DFT results

With PBEsol+U, we obtain for AgZnVS4 (I-4) a m$_{h}$* (harmonic average over directions) of 1.110 m_e.
Calculations on ScInS2 (P63/mmc) with N12 yield a m$_{h}$* (harmonic average over directions) of 0.303 m_e, a modulus of rigidity (Hill average) of 30.48 GPa, a modulus of elasticity (Hill average) of 76.32 GPa, a C$_{11}$ of 93.61 GPa and a C$_{12}$ of 26.57 GPa.